| Formula | Symmetry | Theory | Result |
|---|---|---|---|
| Sc5InGa6 | Immm | DFT (r2SCAN) | gallium 4s occupation number per atom 1.2; occupied Ga 4s band center relative to the Fermi level -6.34 eV; gallium 4p occupation number per atom 2.3; occupied Ga 4p band center relative to the Fermi level -2.70 eV |
| Ca2PtBi | P4/mmm | r²SCAN+rVV10 | Bi NQCC (absolute value) 581 MHz; maximum bismuth nuclear quadrupole resonance (NQR) frequency 96.8 MHz |
| Zr4Co2In4Ga | P2/m | DFT (r2SCAN) | maximum spin moment within an atomic sphere 1.07 μB |
| C8H23Cl2N3V | Cc | hybrid DFT (HSE06) | computed minimum direct energy gap 4.25 eV |
| C15H10CsNO5 | P21 | r²SCAN + spin-orbit coupling | spin-splitting energy ΔE (VB) 1 meV; spin splitting ΔCB 0.00 meV |
| Ti8Nb | I4/mmm | DFT (r2SCAN) | Im ε_inter at ħω = 0.5 eV 46; Im ε_inter at ħω = 0.75 eV 34; Im ε_inter at ħω = 1 eV 33; Im ε_inter at ħω = 1.25 eV 35; Im ε_inter at ħω = 1.5 eV 25; Im ε_inter at ħω = 2 eV 18 |
| GeAsTe | Pnna | hybrid DFT (HSE06) | computed electronic band gap 1.61 eV |
| TiVMn2As4 | P2/m | DFT (r2SCAN) | 44 component of the elastic stiffness tensor in Voigt notation 47.3 GPa; 55 component of the elastic stiffness tensor in Voigt notation 84.6 GPa; 66 component of the elastic stiffness tensor in Voigt notation 89.8 GPa; 15 component of the elastic stiffness tensor in Voigt notation 0.8 GPa; 25 component of the elastic stiffness tensor in Voigt notation 1.0 GPa; 35 component of the elastic stiffness tensor in Voigt notation 2.0 GPa |
| Hf2ON2 | Cc | DFT (r2SCAN) | electron density-of-states effective mass 3.9 m_0; effective density of states for electrons at T = 300 K 1.9e+20 cm⁻³; E_CB2 − E_CB1 0.23 eV; effective hole mass 1.7 m_0; hole DOS effective mass 4.1 m_0; hole effective density of states (Nv) at 300 K 2.1e+20 cm⁻³ |
| Sc5Mg24 | I-43m | DFT (r2SCAN) | mean Bader effective charge QB of Sc 1.05 e |
| AgPbOBr | P4/nmm | r²SCAN+rVV10 | O NQCC (absolute value) 0.637 MHz; maximum oxygen nuclear quadrupole resonance (NQR) frequency 0.191 MHz; Vzz(Br) -3.88 ×10²¹ V/m²; (Vxx − Vyy)/Vzz at the Br site 0.00; Br NQCC (absolute value) 29.0 MHz; maximum bromine nuclear quadrupole resonance (NQR) frequency 14.5 MHz |
| C7H9N3O | P21/c | r²SCAN+rVV10 | E_f -0.17 eV/atom |
| K4CoO4 | P42/nmc | hybrid DFT (HSE06) | computed electronic band gap 3.36 eV |
| NaNiH3 | Pm-3m | hybrid DFT (HSE06) | max. abs. magnetic moment per Ni atom (within atomic spheres) 1.14 μB |
| Ca3Mn2O7 | Cmcm | r²SCAN+U | E(VB) − E(VB−1) in the spin channel of the valence-band maximum 0.00 eV |
| CoCuGe | P4/nmm | DFT (r2SCAN) | plasma frequency 3.27 eV; rms Fermi velocity ⟨v_F²⟩^(1/2) 4.21 ×10⁵ m/s; bulk resistivity × electron mean free path 20.5 ×10⁻¹⁶ Ω m²; minimum plasma frequency 2.41 eV; largest principal value of ωp 3.62 eV; resistivity–mean free path product along the best axis 17.7 ×10⁻¹⁶ Ω m² |